DFT results

compound & symmetry & functional & mixing energy relative to LaPdGa2Ge and LaPdAl2Ge in the Imm2 structure [meV per atom] \\
\hline
LaPdAlGaGe & No. 5 & SevenNet-0 (machine-learned potential) & 6.817 \\